{"compound": "BaMg4Sn3", "space_group": "P4/mmm", "method": "r2SCAN", "remark": "metallic, and in good metals electrons carry most of the heat", "Pugh ratio (K/G)": 1.34, "longitudinal sound velocity v_L [km s⁻¹]": 4.44, "v_t [km s⁻¹]": 2.72, "average sound velocity [km s⁻¹]": 3.00, "θ_D [K]": 294, "κ_min [W/(m·K)]": 0.59}
{"compound": "SrGa4S7", "space_group": "No. 31", "method": "r2SCAN", "Pugh ratio (K/G)": 1.73, "longitudinal sound velocity v_L [km s⁻¹]": 3.38, "v_t [km s⁻¹]": 1.93, "average sound velocity [km s⁻¹]": 2.15, "θ_D [K]": 224, "κ_min [W/(m·K)]": 0.49}
{"compound": "BaH2SiP4O14", "space_group": "P-1", "method": "r2SCAN", "Pugh ratio (K/G)": 1.57, "longitudinal sound velocity v_L [km s⁻¹]": 5.69, "v_t [km s⁻¹]": 3.34, "average sound velocity [km s⁻¹]": 3.70, "θ_D [K]": 485, "κ_min [W/(m·K)]": 1.3}
{"compound": "AuInTe2", "space_group": "I-42m", "method": "r²SCAN+rVV10", "Pugh ratio (K/G)": 2.59, "longitudinal sound velocity v_L [km s⁻¹]": 2.23, "v_t [km s⁻¹]": 1.12, "average sound velocity [km s⁻¹]": 1.26, "θ_D [K]": 116, "κ_min [W/(m·K)]": 0.24}
{"compound": "Ca2MgRh2", "space_group": "Immm", "method": "r2SCAN", "remark": "metallic, and in good metals electrons carry most of the heat", "Pugh ratio (K/G)": 2.30, "longitudinal sound velocity v_L [km s⁻¹]": 4.71, "v_t [km s⁻¹]": 2.47, "average sound velocity [km s⁻¹]": 2.76, "θ_D [K]": 297, "κ_min [W/(m·K)]": 0.70}
{"compound": "CdO", "space_group": "No. 186", "method": "r2SCAN", "Pugh ratio (K/G)": 6.60, "longitudinal sound velocity v_L [km s⁻¹]": 4.45, "v_t [km s⁻¹]": 1.58, "average sound velocity [km s⁻¹]": 1.79, "θ_D [K]": 211, "κ_min [W/(m·K)]": 0.66, "observed": "CdO (NaCl type, Fm-3m): Debye temperature = 255 K (298 K, diffraction, X-ray Debye-Waller factors)"}
{"compound": "Mg2Mn3O7", "space_group": "No. 2", "method": "r²SCAN+U", "Pugh ratio (K/G)": 3.69, "longitudinal sound velocity v_L [km s⁻¹]": 6.75, "v_t [km s⁻¹]": 3.01, "average sound velocity [km s⁻¹]": 3.40, "θ_D [K]": 460, "κ_min [W/(m·K)]": 1.5}
{"compound": "barium monoferrite (BaFe2S4)", "space_group": "No. 87", "method": "r2SCAN", "Pugh ratio (K/G)": 1.84, "longitudinal sound velocity v_L [km s⁻¹]": 3.68, "v_t [km s⁻¹]": 2.07, "average sound velocity [km s⁻¹]": 2.30, "θ_D [K]": 241, "κ_min [W/(m·K)]": 0.54}
{"compound": "Ho5Ni2Sb", "space_group": "I4/mcm", "method": "r2SCAN", "remark": "metallic, and in good metals electrons carry most of the heat", "Pugh ratio (K/G)": 2.74, "longitudinal sound velocity v_L [km s⁻¹]": 3.34, "v_t [km s⁻¹]": 1.66, "average sound velocity [km s⁻¹]": 1.86, "θ_D [K]": 193, "κ_min [W/(m·K)]": 0.45}
{"compound": "Sc4CoPt2Zn", "space_group": "R-3m", "method": "r2SCAN", "remark": "metallic, and in good metals electrons carry most of the heat", "Pugh ratio (K/G)": 2.34, "longitudinal sound velocity v_L [km s⁻¹]": 4.80, "v_t [km s⁻¹]": 2.51, "average sound velocity [km s⁻¹]": 2.80, "θ_D [K]": 322, "κ_min [W/(m·K)]": 0.81}
{"compound": "Ta2Nb5Au", "space_group": "No. 139", "method": "r2SCAN", "remark": "metallic, and in good metals electrons carry most of the heat", "Pugh ratio (K/G)": 2.99, "longitudinal sound velocity v_L [km s⁻¹]": 4.82, "v_t [km s⁻¹]": 2.32, "average sound velocity [km s⁻¹]": 2.61, "θ_D [K]": 297, "κ_min [W/(m·K)]": 0.77}
{"compound": "Mn13Ge2", "space_group": "No. 2", "method": "r2SCAN", "remark": "metallic, and in good metals electrons carry most of the heat", "Pugh ratio (K/G)": 1.86, "longitudinal sound velocity v_L [km s⁻¹]": 4.63, "v_t [km s⁻¹]": 2.59, "average sound velocity [km s⁻¹]": 2.88, "θ_D [K]": 349, "κ_min [W/(m·K)]": 0.90}
{"compound": "Sc4SnTe4", "space_group": "No. 12", "method": "r²SCAN+rVV10", "remark": "metallic, and in good metals electrons carry most of the heat", "Pugh ratio (K/G)": 1.53, "longitudinal sound velocity v_L [km s⁻¹]": 4.08, "v_t [km s⁻¹]": 2.42, "average sound velocity [km s⁻¹]": 2.68, "θ_D [K]": 263, "κ_min [W/(m·K)]": 0.54}
{"compound": "Ti5MnRh4", "space_group": "No. 123", "method": "r2SCAN", "remark": "metallic, and in good metals electrons carry most of the heat", "Pugh ratio (K/G)": 2.67, "longitudinal sound velocity v_L [km s⁻¹]": 5.99, "v_t [km s⁻¹]": 2.99, "average sound velocity [km s⁻¹]": 3.36, "θ_D [K]": 411, "κ_min [W/(m·K)]": 1.1}
{"compound": "Ca3Au4Bi", "space_group": "No. 166", "method": "r2SCAN", "remark": "metallic, and in good metals electrons carry most of the heat", "Pugh ratio (K/G)": 3.14, "longitudinal sound velocity v_L [km s⁻¹]": 2.85, "v_t [km s⁻¹]": 1.35, "average sound velocity [km s⁻¹]": 1.52, "θ_D [K]": 158, "κ_min [W/(m·K)]": 0.38}
{"compound": "Sr3HoRhO6", "space_group": "R-3c", "method": "r2SCAN", "Pugh ratio (K/G)": 1.80, "longitudinal sound velocity v_L [km s⁻¹]": 5.57, "v_t [km s⁻¹]": 3.15, "average sound velocity [km s⁻¹]": 3.50, "θ_D [K]": 431, "κ_min [W/(m·K)]": 1.1}
{"compound": "IrTe6Br3", "space_group": "No. 167", "method": "r²SCAN+rVV10", "Pugh ratio (K/G)": 2.43, "longitudinal sound velocity v_L [km s⁻¹]": 2.41, "v_t [km s⁻¹]": 1.24, "average sound velocity [km s⁻¹]": 1.39, "θ_D [K]": 132, "κ_min [W/(m·K)]": 0.28}
{"compound": "NbWMo2", "space_group": "No. 71", "method": "r2SCAN", "remark": "metallic, and in good metals electrons carry most of the heat", "Pugh ratio (K/G)": 2.23, "longitudinal sound velocity v_L [km s⁻¹]": 5.86, "v_t [km s⁻¹]": 3.10, "average sound velocity [km s⁻¹]": 3.47, "θ_D [K]": 408, "κ_min [W/(m·K)]": 1.0}
{"compound": "ScHf4Ti", "space_group": "No. 5", "method": "r2SCAN", "remark": "metallic, and in good metals electrons carry most of the heat", "Pugh ratio (K/G)": 1.71, "longitudinal sound velocity v_L [km s⁻¹]": 4.15, "v_t [km s⁻¹]": 2.38, "average sound velocity [km s⁻¹]": 2.64, "θ_D [K]": 282, "κ_min [W/(m·K)]": 0.64}
{"compound": "Ba3Rh2In4", "space_group": "No. 12", "method": "r2SCAN", "remark": "metallic, and in good metals electrons carry most of the heat", "Pugh ratio (K/G)": 2.81, "longitudinal sound velocity v_L [km s⁻¹]": 2.88, "v_t [km s⁻¹]": 1.42, "average sound velocity [km s⁻¹]": 1.59, "θ_D [K]": 153, "κ_min [W/(m·K)]": 0.33}
{"compound": "C7H16NPSi", "space_group": "No. 11", "method": "r²SCAN+rVV10", "Pugh ratio (K/G)": 1.62, "longitudinal sound velocity v_L [km s⁻¹]": 3.61, "v_t [km s⁻¹]": 2.10, "average sound velocity [km s⁻¹]": 2.33, "θ_D [K]": 324, "κ_min [W/(m·K)]": 0.95}
{"compound": "Cu5Al", "space_group": "No. 65", "method": "r2SCAN", "remark": "metallic, and in good metals electrons carry most of the heat", "Pugh ratio (K/G)": 2.90, "longitudinal sound velocity v_L [km s⁻¹]": 5.30, "v_t [km s⁻¹]": 2.57, "average sound velocity [km s⁻¹]": 2.89, "θ_D [K]": 377, "κ_min [W/(m·K)]": 1.1}
{"compound": "Fe2CoPt3", "space_group": "No. 65", "method": "r2SCAN", "remark": "metallic, and in good metals electrons carry most of the heat", "Pugh ratio (K/G)": 2.48, "longitudinal sound velocity v_L [km s⁻¹]": 4.70, "v_t [km s⁻¹]": 2.41, "average sound velocity [km s⁻¹]": 2.70, "θ_D [K]": 336, "κ_min [W/(m·K)]": 0.92}
{"compound": "LaMg4Si2", "space_group": "No. 136", "method": "r2SCAN", "remark": "metallic, and in good metals electrons carry most of the heat", "Pugh ratio (K/G)": 1.36, "longitudinal sound velocity v_L [km s⁻¹]": 6.11, "v_t [km s⁻¹]": 3.72, "average sound velocity [km s⁻¹]": 4.11, "θ_D [K]": 438, "κ_min [W/(m·K)]": 0.97}